Computed values

crystal  space group  functional  remark  highest optical phonon frequency at Γ [1/cm]
BaCoGe  P4/nmm  DFT-PBEsol  without LO-TO splitting  290